Computed values

reduced-density amorphous InGaZnO₄ (ρ = 5.53 g cm⁻³), O atom (neighbours In at 2.15 Å (which has 6 O), In at 2.18 Å (5 O), In at 2.21 Å (5 O), In at 2.26 Å (5 O), Zn at 2.47 Å (4 O); 2.55 Å from the defect) at interstitial H (charge -1; as H on metal; nearest metals Zn at 1.7 Å, In at 1.9 Å, Zn at 2.9 Å, In at 2.9 Å and In at 3.4 Å) / LAK ΔSCF on r2SCAN geometries (remark: not checked against measurements; a learned potential made the glass; usually not the lowest form at this charge; without the cell's charged background, about 0.2 eV higher per unit of positive charge) / ΔBE(O 1s) relative to the O mean in the defect-free film -1.12 eV